## the Σ29 (730)[001] symmetric tilt grain boundary in bcc W
PBEsol + SOC + Landauer transport results
remark: the same calculation in r2SCAN missed its lab check
resistance-area product: 1.98 fΩ m²
mean electron reflectance: 61.2 %
conductance per area from the Landauer formula: 0.3100 ×10¹⁵ S/m²

## the reaction CH3OH* → CH3O* + H* on Ru(10-15)
r2SCAN+rVV10//rev-vdW-DF2 results
remark: not checked against measurements
energy of reaction with all species adsorbed separately: -0.89 eV

## bare anatase TiO2(101), ordered monolayer of the sulfonic acid C8H18O3S (R-SO3H → RSO3* + H*, R = octyl, H* on a surface anion)
r2SCAN+rVV10 on rev-vdW-DF2 geometries results
remark: not checked against measurements; a small difference, which magnifies errors
ΔE per added molecule (2.58 → 3.45 molecules/nm², ΔE < 0 favorable): -2.2 eV
ΔE per added molecule (3.45 → 5.17 molecules/nm², ΔE < 0 favorable): -1.5 eV

## gas-phase dissociation tBu-amd → CH3C(N)NC(CH3)3 + tBu, parent molecule: the neutral radical of the N,N'-di-tert-butylacetamidinato ligand
B2GP-PLYP-D3(BJ)//ωB97X-D3(BJ) results
remark: not checked against measurements
energy required to break the bond at T = 0 K: 2.78 eV

## gas-phase conversion of MoO₂Cl₂ to MoO₂(SiHCl₂)Cl via silylation by SiH₂Cl₂ with release of HCl
transition-state theory with Eckart tunneling on PBE0-D3(BJ)//ωB97X-D3(BJ) results
remark: not checked against measurements
log10 of the bimolecular rate constant in cm³/(molecule·s) at 100 °C (high-pressure limit): -35.5
log10 of the bimolecular rate constant in cm³/(molecule·s) at 200 °C (high-pressure limit): -31.1
log10 of the bimolecular rate constant in cm³/(molecule·s) at 300 °C (high-pressure limit): -28.1
log10 of the bimolecular rate constant in cm³/(molecule·s) at 400 °C (high-pressure limit): -26.1

## HNO⁺ + H + 2e⁻ channel in electron ionization of gaseous H₂NO
PBE0-D3(BJ)//ωB97X-D3(BJ) results
remark: not checked against measurements
minimum energy thermochemically required for the reaction at 0 K: 12.95 eV

## m-hafnium oxide, hydrogen–nitrogen defect pair (Hᵢ–Nᵢ), charge +1, spin 1/2, about C1 symmetry, nucleus: O with 3 Hf at 2.05 to 2.16 Å, 2.4 Å from the atom with the most spin
r2SCAN on HSE06 geometries results
remark: this charge is never the stable one; in a test radical the isotropic part was over 25% off the all-electron value
¹⁷O isotropic hyperfine coupling constant: -26.6 MHz
¹⁷O anisotropic hfi parameter (A∥ − a)/2: -17.7 MHz

## α-alumina, zirconium on the aluminum site (Zr_Al)
DD-RSH-CAM results
remark: this method missed its lab check on levels
ZPL energy for hole capture by the 0 charge state: 7.33 eV
d_FC (hole capture, initial charge state 0): 1.21 eV
⟨ħω⟩ (h⁺ capture, initial q = 0): 94 meV
lower limit on the Huang–Rhys factor for hole capture by a center of charge 0: 12.8
classical barrier for nonradiative hole capture in charge state 0: 7.78 eV
emission peak energy for radiative hole capture in charge state 0: 6.12 eV

## Al lattice-matched in-plane to an Ti(0001) substrate, film thickness of 2 monolayers
r2SCAN+rVV10 results
remark: the slab's magnetism may be an artefact
electron work function: 4.26 eV
shortest distance between the first layer and substrate Ti atoms: 2.84 Å
magnitude of the Hirshfeld spin moment per top-layer atom: 0.00 μB

## fcc copper, magnesium–vacancy pair moving on the copper sublattice, path: the lowest for long-range travel
GGA-PBEsol results
remark: this method missed its lab check
diffusion barrier at -1.5% volume change under isotropic (hydrostatic) strain: 0.855 eV
diffusion barrier at +1.5% volume change under isotropic (hydrostatic) strain: 0.807 eV
minimum hopping barrier among orientations at ε_biaxial = -2% in the (111) plane: 0.882 eV
minimum hopping barrier among orientations at ε_biaxial = +2% in the (111) plane: 0.817 eV
activation energy for migration in the most favorable orientation, uniaxially stressed along [100] to -1% strain: 0.800 eV
activation energy for migration in the most favorable orientation, uniaxially stressed along [100] to +1% strain: 0.790 eV

## gaseous WMe, name: methyltungsten
B2GP-PLYP-D3(BJ)//ωB97X-D3(BJ) results
remark: not checked against measurements
ionisation energy (vertical): 7.36 eV
adiabatic ionization energy (AIE): 7.25 eV
E(neutral) − E(anion) with both at the neutral equilibrium geometry: 0.75 eV
adiabatic electron affinity (AEA): 0.78 eV
E(neutral) − E(anion) at the anion's equilibrium geometry: 0.77 eV

## near-interfacial V_O defect with one H atom added, a-SiO₂ on a-InGaZnO₄, at a depth of 1.3 Å in amorphous InGaZnO₄ from interface 1
HISS results
remark: one site in one model; the passivant doesn't stay bonded at the defect; includes a wider rearrangement of the stack; not checked against measurements
binding energy of H relative to a free H atom (positive if bound), charge state +1 before and after binding: 3.53 eV
binding energy of H relative to a free H atom (positive if bound), Fermi level at the CBM of amorphous InGaZnO₄: 2.64 eV

## low-density amorphous InGaZnO₄ (5.24 g/cm³), O atom (bonded to 3 In and 1 Zn; 3.85 Å from the defect) at an O vacancy (charge 0; the missing O was bonded to 2 In, 1 Ga and 1 Zn; nearest metals Ga at 1.6 Å, Zn at 1.7 Å, In at 2.5 Å, In at 3.2 Å and Ga at 3.8 Å)
HSE06 on r2SCAN geometries results
remark: such values missed their lab check; a learned potential made the glass
¹⁷O NMR quadrupolar coupling parameter C_Q: 2.49 MHz

## aqueous [Sc(C5H7O2)(H2O)5]²⁺, capped trigonal prismatic, singlet, ligand bound by 2 carbonyl O; ligand, in any protonation state: acetylacetonate
ωB97M-V/SMD//B3LYP-D4 with no outer waters results
HOMO energy: -9.188 eV
LUMO energy level (E_LUMO, potentially a diffuse state): 0.358 eV
continuum solvation energy: -836.5 kJ mol⁻¹
dipole moment about the center of mass: 15.50 D

## an isolated pair of neutral Ba and Bi atoms, lowest electronic state found, classical scattering by the repulsive part of the potential, Ba striking Bi at rest, by laboratory energy
scalar-relativistic r2SCAN results
remark: not checked against measurements
nuclear contribution to the stopping cross section at 166 eV: 536 eV Å²
nuclear contribution to the stopping cross section at 497 eV: 1010 eV Å²
nuclear contribution to the stopping cross section at 1657 eV: 1910 eV Å²
nuclear contribution to the stopping cross section at 4971 eV: 3180 eV Å²

## lithium–sulfur neutral-atom pair in isolation, collision: head-on, energy: CM frame, electronic state: lowest found
scalar-relativistic Hartree-Fock results
remark: not checked against measurements
distance of closest approach at 1000 eV: 0.2222 Å
distance of closest approach at 3000 eV: 0.1158 Å

## Y- and Nb-codoped o-ZrO₂ (Pca2₁), Y at 6.25% and Nb at 6.25% of the cation sublattice, (001)-oriented film at 0% epitaxial strain, biaxial, one Zr₂₈Y₂Nb₂O₆₄ special quasirandom structure, uniform switching through the t-phase
HSE06 on r2SCAN+rVV10 geometries results
calculated bandgap energy (at the transition state): 4.9 eV

## the gas-phase dissociation GeMe(NH2)2⁻ → GeMe(NH2)⁻ + NH2
ωB97M-V//ωB97X-D3(BJ) results
remark: not checked against measurements
ΔE_diss(0 K): 3.32 eV

## 4H-silicon carbide, nickel on the silicon site (Ni_Si), 4H polytype, charge -1, spin 3/2, on the hexagonal site of Si, about C3v symmetry, nucleus: C with 4 Si at 1.87 to 1.90 Å, 4.76 Å from the atom with the most spin, mean of 6 alike
DD-PBE0 on HSE06 geometries results
¹³C Fermi contact term a: 3.09 MHz
¹³C anisotropic hyperfine parameter b (A∥ = a + 2b): 0.90 MHz
N↑ − N↓ in the atom's Voronoi cell: 0.021 electrons

## vacancy of Pd in free-standing monolayer PdSe2 (pentagonal)
HSE results
stable defect charge q (E_F = midgap): 0.00 e
maximum stable charge state: 0.00 e
minimum stable charge state: -1 e

## β-Si3N4(0001) with 6.0 NH2 and 6.0 NH per nm², etch step (*N)SnF3 + H2O(g) → *NH + SnF3(OH)(g) (H2O breaking the last Sn-N back bond; once the site has reacted with 2 HF; Sn in place of the reacting Si atom; the site also has a dative bond to *NH; the site also has a dative bond to *NH2), 1.50 nm² cell
rev-vdW-DF2//r2SCAN+rVV10 results
remark: r2SCAN+rVV10 missed its lab check on barriers
reaction barrier measured from the adsorbed initial state: 1.30 eV
transition-state energy relative to the separated reactants: 0.79 eV
E_a,rev (from adsorbed products): 1.66 eV
effective activation energy E_a,eff (largest rise from any state to any subsequent state, desorption included): 2.19 eV

## gas-phase dissociative ionization e⁻ + MoCp2Cl2 → MoCpCl2⁺ + Cp + 2 e⁻
ωB97M-V//ωB97X-D3(BJ) results
remark: not checked against measurements
minimum energy thermochemically required for the reaction at 0 K: 9.89 eV

## ordered In₀.₇₅Al₀.₂₅As (space group P4̄3m, cubic), nickel on the indium site (Ni_In), ordered alloy, under the most favorable growth conditions for the defect, Δμ_Ni = -0.38 eV and Δμ_In = -0.47 eV relative to the elemental phases
r2SCAN+rVV10 with HSE06 band edges results
remark: not checked against measurements
formation energy in the 0 charge state with the Fermi level at the valence band maximum: 1.75 eV
formation energy in the -1 charge state with the Fermi level at the valence band maximum: 2.22 eV
formation energy in the -2 charge state with the Fermi level at the valence band maximum: 3.59 eV
defect formation enthalpy with the Fermi energy at midgap: 1.70 eV

## TaNiAs (space group Pnma, orthorhombic), r2SCAN-relaxed structure, b < a < c
PBEsol + Boltzmann transport with a constant mean free path results
remark: the same calculation in r2SCAN missed its lab check; a component's sign depends on the scattering that is assumed
weak-field ordinary Hall coefficient at 295 K with the magnetic field along the a axis: 18.1 ×10⁻¹⁰ m³/C
low-field ordinary Hall constant at 295 K for a field applied along the b direction (positive if hole-like): 46.7 ×10⁻¹⁰ m³/C
low-field ordinary Hall coefficient R_H at 295 K for B ∥ c: 0.980 ×10⁻¹⁰ m³/C
ordinary R_H at 295 K (low-field limit, directional average, negative if electron-like): 21.9 ×10⁻¹⁰ m³/C